Compound  Symmetry  System  Method  Remark  Result
Cd₃Zr  Pm3̄m, #221  -  GGA-PBEsol  -  N(E) within ~0.4 eV of E_F 0.756 states/eV per atom
GaCoRuV(110) surface  F4̄3m, #216  d_slab = 6.2 Å  LDA  doubtful: it includes the strain energy of another functional's geometry  E_surf 2.41 J m-2
Y3ZrO  Pm-3m  -  r²SCAN  -  N(E) within ~0.4 eV of E_F 1.140 states/eV per atom
FeZnPO₅  P1̄, #2  neutral point defect Vac(Fe) (site 1 of 2), supercell size: 32 atoms  HISS  -  calculated max. energy gap near E_F 2.262 eV; calculated energy gap between occupied and unoccupied states 2.262 eV; total spin moment per cell 4 μB; maximum site-projected spin moment 3.563 μB
FeLaF₆(001) surface  Fm3̄m, #225  d_slab = 4.3 Å  HSE  -  E_surf 0.61 J m-2
PtCaSiGe₂(100) surface  I4mm, #107  d_slab = 17.4 Å  WC  -  N(E) within ~0.2 eV of E_F 0.320 states/eV per atom
MoW₄TaN₆  P3m1, #156  neutral point defect Vac(N) (site 3 of 6), supercell size: 48 atoms  HSE  -  N(E) within ~0.4 eV of E_F 0.505 states/eV per atom
AlIn₄CuSe₈  P4̄2m, #111  -  GGA-PBEsol  -  calculated max. energy gap near E_F 0.255 eV; calculated energy gap between occupied and unoccupied states 0.255 eV
post-perovskite CoNaF₃(110) surface  -  d_slab = 11.4 Å  HSE  -  magnetic moment 0.60 μ_B/atom
TaHf₂Ca₃N₆  C2/m, #12  -  r²SCAN  -  lattice parameter a 14.52 Å; b 3.238 Å; length of lattice vector c 6.705 Å; mass per unit volume 8.135 g/cm³; mean nearest-neighbour (NN) spacing 2.248 Å; lattice angle β of the conventional cell 106.0 °
cubic Y₂O₃  Ia3̄, #206  point defect Ru(Y) (site 1 of 2), substitution level 1/16  r²SCAN  -  substitution energy E_sub 8.63 eV
Mo₃Ta₂  R3̄m, #166  -  PET-OMat-S (machine-learned potential)  -  atomic volume 16.7 Å³/atom
GaInAl₂TeSe₃  Pm, #6  -  rev-vdW-DF2  -  ΔE_f -0.54 eV per atom
TaNiO₄(110) surface  I4₁md, #109  d_slab = 7.0 Å  r²SCAN  -  electron affinity χ 7.27 eV
CuF₃  P6₃22, #182  neutral point defect Oᵢ, supercell size: 24 atoms  MVS  doubtful: the moment doesn't fit the electron count, so bands are partly filled on this k-mesh  total spin moment per cell 0.551 μB; maximum site-projected spin moment 0.112 μB
hexagonal NbB₂  -  point defect Br(B), x_Br = 25%  r²SCAN  -  N(E) within ~0.4 eV of E_F 0.482 states/eV per atom